DFT results

1. orthorhombic Ti3Zn2Al2 in Cmmm: PBEsol V/N 15.2 A^3/atom
2. monoclinic Sr3Al2O6 in C2/m: r2SCAN V/N 18.0 A^3/atom